[HSE06] 3C-SiC (space group F-43m), H on C's site (remark: a further charge may be stable): highest stable charge state = 3 e, lowest stable defect charge state = 0.00 e
[HSE06] zinc-blende ZnSe, Mg in an interstitial position (Mgᵢ) (remark: a further charge may be stable; a lower state may be missing; this method missed its lab check): highest stable charge state = 2 e, lowest stable defect charge state = 0.00 e
[DD-RSH-CAM] normal spinel MgAl₂O₄, substitutional Hf impurity at the Mg site (Hf_Mg) (remark: a further charge may be stable): highest stable charge state = 2 e, lowest stable defect charge state = 0.00 e
[dielectric-dependent range-separated hybrid r²SCAN] Ge on P's site in free-standing monolayer phosphorene (remark: a charge is only barely stable): most positive stable charge state = 1 e, lowest thermodynamically stable charge state = -1 e
[HSE06] α-Si₃N₄, As in an interstitial position (Asᵢ) (remark: a lower state may be missing; a further charge may be stable; this method missed its lab check): highest stable charge state = 3 e, lowest stable defect charge state = -3 e
[r²SCAN with HSE06 band edges] ZnInGaO4 (space group R3m), Ge on Zn's site (remark: a further charge may be stable): highest stable charge state = 2 e, lowest stable defect charge state = 0.00 e
[HSE06] diamond-cubic Ge, Gd substitutional (remark: a charge may not be stable; this method missed its lab check): highest stable charge state = 1 e
[HSE06] ZrO2 (space group Pca21), Y on Zr's site (remark: not checked against measurements): highest stable charge state = 1 e, lowest stable defect charge state = -1 e
[r²SCAN with HSE06 band edges] CaF₂ (space group Fm3̄m, no. 225), Ni in an interstitial position (Niᵢ) (remark: a lower state may be missing; a further charge may be stable; the carriers may be the host's own; a charge may not be stable): highest stable charge state = 3 e
[DD-RSH-CAM] Ta3N5 (space group Cmcm), La on Ta's site, on the 8f site with 6 N neighbours at a mean 2.09 Å: highest stable charge state = 4 e, lowest stable defect charge state = -2 e
[r²SCAN with HSE06 band edges] cubic SrTiO₃, substitutional Ni impurity at the Sr site (Ni_Sr) (remark: this method missed its lab check): highest stable charge state = 2 e, lowest stable defect charge state = -1 e
[r²SCAN+rVV10 with HSE06 band edges] tungstenite (WS₂) (space group P6₃/mmc, no. 194), substitutional Nb impurity at the W site (Nb_W) (remark: a further charge may be stable; this method missed its lab check): highest stable charge state = 0.00 e, lowest stable defect charge state = -1 e
[HSE06] Nb on Hf's site beside a vacancy of S in free-standing monolayer 1T-HfS2 (remark: a further charge may be stable): most positive stable charge state = 2 e, lowest thermodynamically stable charge state = 0.00 e
[HSE06] InAl7N8 (space group Cm), W on Al's site, an ordered alloy, on the 4b site with 4 N neighbours at a mean 1.90 Å: highest stable charge state = 3 e, lowest stable defect charge state = -1 e
[r²SCAN with HSE06 band edges] ζ-Nb₂O₅, substitutional W impurity at the Nb site (W_Nb) (remark: a further charge may be stable): highest stable charge state = 1 e, lowest stable defect charge state = 0.00 e
[r²SCAN with HSE06 band edges] beta-MoSi₂ (space group P6₂22, no. 180), substitutional Bi impurity at the Si site (Bi_Si) (remark: a further charge may be stable; this method missed its lab check): highest stable charge state = 1 e, lowest stable defect charge state = 0.00 e